compound & symmetry & system & method & remark & result & experimental value \\
\hline
tetragonal calcium lead telluride (CaPb$_2$Te$_3$) & I4/mmm & - & SevenNet-l3i5 (machine-learned potential) & - & lowest zone-centre optic mode frequency (negative when imaginary) 26.01 cm-1 & - \\
cubic V-Co compound VCo & Pm$\bar{3}$m & - & PBEsol+DMFT & - & computed bandgap 0.0 eV & - \\
tetragonal Mg-Mn-Cu-Zn compound MgMnCu$_4$Zn$_2$ & P4/mmm & - & DFT (PBEsol) & - & ΔE$_f$ 0.0 eV atom⁻¹ & - \\
Ag & Fm-3m & - & r2SCAN meta-GGA & - & B$_0$ 105 GPa & bulk modulus 102 GPa (cubic, 298 K, adiabatic) \\
monoclinic ordered Sn$_{0.375}$Ge$_{0.625}$S & Cm & Cm order with 12% unlike pairs & DFT (PBEsol) & - & mass per unit volume 4.851 g/cm³; mean nearest-neighbour (NN) spacing 2.615 Å; lattice constant a 6.816 Å; lattice parameter b 3.855 Å; length of lattice vector c 25.50 Å; angle β between the conventional lattice vectors a and c 94.39 deg & - \\
SiH4 & I-43m & at 1 GPa & rVV10 & - & mean atomic volume 11 Å³/atom & - \\
InSeCl & Pmmn & on the lattice of ScSeCl & MS1 & - & computed bandgap 1.2 eV & - \\
orthorhombic lanthanum iron aluminum oxide (La$_3$FeAl$_2$O$_9$) & Cmmm & +1.6% uniaxial strain along [010] & DFT (PBEsol) & doubtful & mean atomic volume 11 Å³/atom & - \\